Simulation summary

We ran r²SCAN on rhombohedral NaPF6 in R-3 and found that its optical permittivity ε_opt is 1.86, its min. optical phonon freq. is -56 cm⁻¹ and its highest zone-centre vibrational frequency including the LO shift is 926 cm⁻¹. We ran r2SCAN+rVV10 on tetragonal ordered Cs0.5K0.5Cl in P4/mmm and found that its mean atomic volume is 30.1 A^3/atom. When monoclinic Cs2HfCl4F2 in C2/m is calculated with r2SCAN+rVV10 (remark: without LO-TO splitting), the highest phonon wavenumber at q = 0 (without LO–TO splitting) is 545 cm⁻¹. When monoclinic Sr2CdWO6 (strontium cadmium tungsten oxide) in P2_1/c is calculated with r²SCAN, the mean atomic volume is 13.7 A^3/atom. We ran r²SCAN on orthorhombic AgPbScS3 (silver lead scandium sulfide) in Imm2 and found that its mean atomic volume is 22.8 A^3/atom. When RbBiO3 in Pm-3m is calculated with r²SCAN, the net magnetic moment μ is 0.00 μB per atom. We ran r2SCAN, at 0 K, by one route on tetragonal AlSnF5 (aluminum tin fluoride) in P4 and found that its P_sp is 45.1 μC/cm². When AuOCl in P21/c is calculated with r²SCAN, the optical permittivity ε_opt is 6.24. We ran r2SCAN+rVV10 on orthorhombic GeTe in Pmc2_1 and found that its density is 6.19 g cm⁻³ and its cohesive energy (E_coh) is 3.32 eV atom⁻¹. When GeTe (R3m) is measured, the cohesive energy is 589 kJ/mol (heats of formation). When GeTe (rhombohedral, low-temperature, R3m) is measured, the density is 6.2 g/cm³ (experimental density). When Na4HgP2 in R-3m is calculated with optB86b-vdW, the ΔH_f is -0.37 eV atom⁻¹. We ran r2SCAN+rVV10 on trigonal Li4CdP2 (lithium cadmium phosphide) in P3m1 and found that its mean atomic volume is 16.6 A^3/atom. When tetragonal Cs2K7O3I3 in P4/mmm is calculated with r2SCAN+rVV10, the density is 3.40 g cm⁻³, the energy above the convex hull of competing phases is 36 meV per atom and the cohesive energy (E_coh) is 2.81 eV atom⁻¹. When rhombohedral RbAgNb2O6 (rubidium silver niobium oxide) in R3m is calculated with r²SCAN, the mean atomic volume is 13.1 A^3/atom. When trigonal Ce2ON2 in P-3m1 is calculated with r²SCAN, the mean atomic volume is 14.6 A^3/atom. When HgNiS2 in P21/c is calculated with r2SCAN+rVV10, the ΔH_f is -0.30 eV atom⁻¹. When tetragonal NaBBr4 in I-42m is calculated with r2SCAN+rVV10, the min. optical phonon freq. is 43 cm⁻¹, the highest zone-centre vibrational frequency including the LO shift is 618 cm⁻¹ and the ν(Na) for oscillation in unison with its own images is 103 cm⁻¹. We ran GGA-PBEsol on hexagonal Mo4PdP5 (molybdenum palladium phosphide) in P6_3/mmc and found that its mean atomic volume is 14.3 A^3/atom. We ran evGW0 from r2SCAN on α-OsP4 and found that its E_g^dir (evGW₀) is 1.51 eV. Experiment gives OsP4 (h, triclinic, P-1) a band gap of 0.6 eV (powder, 450 to 500 K, thermal gap, twice the resistivity activation energy, resistivity vs temperature). We ran r²SCAN on orthorhombic Ca-Lu-Ni compound CaLuNi in Pmmn and found that its α_sol (flat surface) is 37 %, its −Re(ε)/Im(ε) at a wavelength of 633 nm is 0.69, its spectral reflectance at 633 nm is 63 %, its luminous transmittance in daylight (10 nm film) is 39 %, its polarised reflectance contrast ΔR at 633 nm is 4 points and its average interband ε_2 from 800 to 2500 nm is 30.1. When hexagonal Zr-Fe-Pb compound Zr6FePb2 in P-62m is calculated with r²SCAN, the density is 8.48 g cm⁻³, the energy above the convex hull of competing phases is 12 meV per atom, the cohesive energy (E_coh) is 5.18 eV atom⁻¹ and the DOS at E_F is 0.94 per eV per atom. When C15 LaIr2 is calculated with r²SCAN, the ΔH_f is -0.78 eV atom⁻¹. We ran r2SCAN+rVV10 on NaPS3 in Pm and found that its mean atomic volume is 21.3 A^3/atom. We ran G0W0 from r2SCAN on triclinic Ag2ScInF12 (silver scandium indium fluoride) in P-1 (start: r²SCAN) and found that its minimum direct G0W0 band gap (r2SCAN starting point) is 2.90 eV and its smallest vertical gap minus band gap by single-shot GW on r2SCAN orbitals is 0.06 eV. When NbBeB in I41md is calculated with phonons alone in r2SCAN, at 300 K, the electron MFP at room temperature from r²SCAN is 58.1 nm.